Computed values

compound & space group & case & measured & method & result \\
\hline
V2Pt3S3Se7 & Cm & sheet, 2 layers & - & r2SCAN+D3(BJ) & maximum spin magnetic moment on a single atom 1.260 μB \\
tetragonal Au$_{4}$Cu & #139 & (101)-oriented surface, 8.5 Å slab & Cu0.2Au0.8 (alloy): mean surface energy 1.14 J/m² (1123 K) & r²SCAN & γ$_{surf}$ 1.16 J/m^2 \\